Computed values

Ga2B2N2SbAs in Cm by optB88-vdW → density of states within about 0.4 eV of the Fermi level 0.083 states/eV per atom
Te in Cmmm by DFT-r2SCAN → density of states within about 0.4 eV of the Fermi level 0.581 states/eV per atom
Ge<sub>2</sub>LaSi<sub>3</sub> in Imm2, #44 by r²SCAN+rVV10 → density of states within about 0.4 eV of the Fermi level 0.414 states/eV per atom
RuTi<sub>2</sub>Zn in P4/mmm, #123 by r²SCAN+rVV10 → density of states within about 0.4 eV of the Fermi level 0.486 states/eV per atom
HfSe<sub>10</sub>W<sub>4</sub> in P-3m1, #164 by DFT-HSE06 → density of states within about 0.4 eV of the Fermi level 0.329 states/eV per atom
Cr<sub>2</sub>HfMo<sub>6</sub>Zr<sub>3</sub> in R3m, #160 by DFT-PBEsol → density of states within about 0.4 eV of the Fermi level 0.684 states/eV per atom, shear modulus (Hill average) 62.37 GPa, Young's modulus (Hill average) 169.7 GPa, highest zone-centre vibration of the computed cell 341.9 cm⁻¹, energy of mixing from Hf2Mo3Cr and Zr2Mo3Cr in the R-3m structure -0.283 meV/atom, Poisson's ratio (Hill average) 0.360
AgBr<sub>4</sub>FeNa in P2/m, #10 by LAK → density of states within about 0.4 eV of the Fermi level 0.363 states/eV per atom, spin polarisation near the Fermi level -100 %, largest spin moment on one atom 3.622 μB
NbNi2Si2 in Fmmm by PBEsol+SOC → density of states within about 0.4 eV of the Fermi level 0.568 states/eV per atom
Mo<sub>4</sub>Nb in Fmmm, #69 by r²SCAN+SOC → density of states within about 0.4 eV of the Fermi level 0.503 states/eV per atom
Al<sub>2</sub>Co<sub>3</sub>Sr in P6/mmm, #191 by vdW-DF → density of states within about 0.4 eV of the Fermi level 1.153 states/eV per atom, spin polarisation near the Fermi level -52.71 %, largest spin moment on one atom 0.724 μB
Mg<sub>2</sub>O<sub>6</sub>ScW in C2/m, #12 by BEEF-vdW → density of states within about 0.4 eV of the Fermi level 0.456 states/eV per atom
CNbTa in P-1, #2 by DFT-PBEsol → density of states within about 0.4 eV of the Fermi level 0.390 states/eV per atom
As<sub>2</sub>Ge<sub>2</sub>ScZr in P4mm, #99 by DFT-r2SCAN → density of states within about 0.4 eV of the Fermi level 0.492 states/eV per atom
MoNiTi<sub>4</sub> in P4/mmm, #123 by vdW-DF-C09 → density of states within about 0.4 eV of the Fermi level 1.388 states/eV per atom
InMn<sub>3</sub>Ti<sub>6</sub>Tl<sub>2</sub> in Cmmm, #65 by DFT-PBEsol (remark: doubtful: it relaxed to a cell whose proportions differ from the given one's by over 8%) → density of states within about 0.4 eV of the Fermi level 0.645 states/eV per atom, shear modulus (Hill average) 50.65 GPa, Young's modulus (Hill average) 134.4 GPa, highest zone-centre vibration of the computed cell 301.6 cm⁻¹, energy of mixing from Ti2MnIn and Ti2MnTl in the P4/mmm structure -0.264 meV/atom, Poisson's ratio (Hill average) 0.327
SrPtSn3 in Fmm2 by HISS → density of states within about 0.4 eV of the Fermi level 0.266 states/eV per atom
F<sub>6</sub>NbV in I4/mmm, #139 by LDA+U → density of states within about 0.4 eV of the Fermi level 0.555 states/eV per atom, largest spin moment on one atom 2.502 μB
CdIn<sub>2</sub>Pt<sub>9</sub> in P-3m1, #164 by HSEsol+SOC → density of states within about 0.4 eV of the Fermi level 0.574 states/eV per atom, energy of mixing from Pt3In and Pt3Cd in the Pm-3m structure 2.973 meV/atom
Ni<sub>3</sub>Sb in Pm-3m, #221 by DFT-PBEsol → density of states within about 0.4 eV of the Fermi level 0.778 states/eV per atom, highest zone-centre vibration of the computed cell 254.3 cm⁻¹
indium monotelluride-II by DFT (LDA) → density of states within about 0.4 eV of the Fermi level 0.428 states/eV per atom
RuN2 in Pnnm by r²SCAN+rVV10 → density of states within about 0.4 eV of the Fermi level 0.451 states/eV per atom
MoO<sub>4</sub>Sn in I4<sub>1</sub>md, #109 by DFT-r2SCAN (remark: not the ground state) → density of states within about 0.4 eV of the Fermi level 0.158 states/eV per atom, spin polarisation near the Fermi level 99.41 %, largest spin moment on one atom 1.317 μB
strontium superoxide in C2/c, #15 by DFT-PBEsol → density of states within about 0.4 eV of the Fermi level 0.934 states/eV per atom, shear modulus (Hill average) 22.39 GPa, Young's modulus (Hill average) 60.30 GPa, highest zone-centre vibration of the computed cell 1209 cm⁻¹, Poisson's ratio (Hill average) 0.346, longitudinal speed of sound in a polycrystal 4.789 km/s
Zr2WN3 in C2/m by DFT-HSE06 → density of states within about 0.4 eV of the Fermi level 0.279 states/eV per atom